At the DFT (PBEsol) level, a (010) surface slab of Ni2SnY2 (approximately 11 Å thick, with Pt on the outermost Ni sites) shows a mean nearest-neighbour distance of 2.630 angstrom, a vertical distance between the top and bottom atoms of 10.45 angstrom and a first-neighbor distance from a substitutional site to the film's host atoms of 2.381 angstrom.
At the DFT (PBEsol) level, Y2Ni2AlGa3 (Cm) shows a bulk elastic modulus of 101 GPa.
At the PET-MAD-S 1.6 (machine-learned potential) level, CsKCd2Sb2 (P-3m1) shows a C44 of 11.71 GPa, a Poisson's ratio νH in the Hill approximation of 0.205, a polycrystalline longitudinal elastic wave velocity vl of 3.078 km s⁻¹, a transverse sound velocity vt of the polycrystalline aggregate of 1.875 km s⁻¹ and an elastic Debye temperature θD of 184.2 K.
At the DFT-LDA level, substitutional boron on the gallium site (next to 1 P and 3 Sb) in Al2Ga4P3Sb3 (Pm) (1 out of 8) (remark: doubtful: it includes the strain energy of another functional's geometry) shows a substitutional energy of 1.1 eV.
At the DFT (PBEsol) level, BHf2Te (R-3m) shows a density of states within about 0.4 eV of the Fermi energy of 0.413 states/eV per atom.
According to r2SCAN meta-GGA, a neutral carbon-site vacancy (site 1 of 2) in C3Nb2Ti (C2/m) (calculated in a cell of 36 atoms) has an average nearest-neighbor outward relaxation at the defect site of 0.110 angstrom and a maximum displacement of a host atom from its unrelaxed position of 0.126 angstrom.
At the HSE06 hybrid DFT level, neutral antisite titanium on the hafnium sublattice in HfSn4Ti6 (R-3m) (relative to the pure elements, supercell of 44 atoms) (remark: doubtful: it includes the strain energy of another functional's geometry) shows a formation energy of 0.6 eV.
At the DFT (PBEsol) level, CuRh5Y6 (Cmmm) shows a cell volume per atom of 19 A^3/atom.
At the PET-OMat-S (machine-learned potential) level, Al6Co5Ni (Immm) shows a cell volume per atom of 12 A^3/atom.
According to DFT (PBEsol), INZn2 (001) (Pnma) (11.8 Å thick) has a conduction band minimum below the vacuum level of 4.2 eV.
According to DFT (PBEsol), Ag2Co3Cu2 (100) (I4mm) (5.3 Å thick) has a magnetization M of 0.8 μ_B/atom.
At the MACE-MPA-0 (machine-learned potential) level, Co3Ni4RuSi4 (Pm) shows a cell volume per atom of 11 A^3/atom.
At the HSE06 hybrid DFT level, substitutional arsenic on the silicon site in CsCl-type iron monosilicide (1 out of 16) shows a density of states within about 0.4 eV of the Fermi energy of 0.108 states/eV per atom.
According to MEAM (force field), Mg3Y2 (P4/mmm) has a Hill-averaged shear modulus GH of 20.72 GPa, a VRH Young's modulus of 53.61 GPa, a C11 of 59.68 GPa, a C12 of 35.72 GPa, a C13 of 35.07 GPa and a C33 of 58.91 GPa.
According to DFT (PBEsol), a (101) surface slab of CoFe4Si (approximately 11 Å thick, indexed in the ordered unit cell, with Mn on the outermost Fe sites) has a mean nearest-neighbour distance of 2.396 angstrom, a vertical distance between the top and bottom atoms of 9.900 angstrom and a first-neighbor distance from a substitutional site to the film's host atoms of 2.437 angstrom.
According to DFT (PBEsol), Li3Ni4Sc8Zn (I4/mmm) has a density of states within about 0.4 eV of the Fermi energy of 0.845 states/eV per atom and a formation energy referenced to the P4/mmm phases of LiSc2Ni and ZnSc2Ni of 2.973 meV atom⁻¹.
At the DFT (PBEsol) level, substitutional bismuth on the hafnium site in HfNi2Si2 (I4/mmm) (1 out of 5) shows a substitutional energy of 4.2 eV.
According to MS0, neutral interstitial hydrogen in Chevrel-phase KMo6S8 (relative to the pure elements, supercell of 30 atoms) (remark: doubtful: it includes the strain energy of another functional's geometry) has a formation energy of 0.0 eV.
According to rVV10, a two-dimensional structure of Se10Sn4V (C2/m) (thickness 1 layer) has a density of states within about 0.2 eV of the Fermi energy of 0.313 states/eV per atom, an electron spin polarization in an energy window around EF of 51.67 % and a maximum local spin moment of 1.037 Bohr magnetons.
According to HSE12s, Cd3Ir4Si (Fmmm) has a density of states within about 0.4 eV of the Fermi energy of 0.258 states/eV per atom.
At the r2SCAN meta-GGA level, BiCuPd6 (P4/mmm) shows an a of 4.034 angstrom and a lattice parameter c of 7.713 angstrom.
At the DFT (PBEsol) level, As2BiLu3SbY (Pm) shows a density of states within about 0.4 eV of the Fermi energy of 0.197 states/eV per atom and a formation energy referenced to the P2/m phases of Lu4As2SbBi and Y4As2SbBi of 1.015 meV atom⁻¹.
At the DFT (PBEsol) level, Hf2N6Sc3Zr (C2/m) shows a calculated Eg of 0.0 eV.
At the DFT (PBEsol) level, Sc2TiZn3 (110) (P4/mmm) (13.7 Å thick) shows a density of states within about 0.2 eV of the Fermi energy of 1.126 states/eV per atom.
At the GW (G0W0 from r2SCAN) level, Y2TeSe2 (C2/m) shows a calculated Eg of 1.8 eV.
At the r2SCAN meta-GGA level, Mo2V3 (R-3m) shows a ΔEf of -0.1 eV atom⁻¹.
According to r2SCAN meta-GGA, lanthanum dititanate (La2Ti2O7) (C2/m) has a shortest interatomic distance d_min of 1.814 angstrom.
At the HSE06 hybrid DFT level, yttrium(III) fluoride (YF3) (P-3c1) shows a calculated Eg^dir of 9.979 eV.
According to PET-MAD-S 1.6 (machine-learned potential), BaGeIrSn (P4/nmm) (remark: without LO-TO splitting) has a maximum zone-center phonon frequency (no LO-TO splitting) of 235 cm^-1.
According to HSE06 hybrid DFT, LaSc2In3 (P4/mmm) has a density of states within about 0.2 eV of the Fermi energy of 0.454 states/eV per atom.
At the PBEsol+SOC level, Al4CoNi2Pt (P4mm) shows a density of states within about 0.2 eV of the Fermi energy of 0.426 states/eV per atom, a maximum local spin moment of 0.440 Bohr magnetons and a maximum on-site orbital magnetic moment (absolute value) of 0.019 Bohr magnetons.
According to r2SCAN+D3(BJ), Fe2STe (P4mm) has an a of 3.680 angstrom, a lattice parameter c of 5.493 angstrom, a crystal density of 6.057 g/cm³, a mean nearest-neighbour distance of 2.211 angstrom and a mean Te–neighbor distance (4 nearest neighbors) of 2.460 angstrom.